DFT results

Q: What does GW (G0W0@r2SCAN) give for BeSi4O9 (P-1) (start: r²SCAN)?
A: The calculated bandgap is 9.53 eV.

Task: estimate the HSE06 result for tetragonal Li₂PoO₄ (P4₁22).
Answer: calculated bandgap 2.59 eV